Formula	Symmetry	Method	Density of states within about 0.4 eV of the Fermi energy [states/eV per atom]
tetragonal Mg8YZn4	I4/mmm, #139	HSE12s	0.310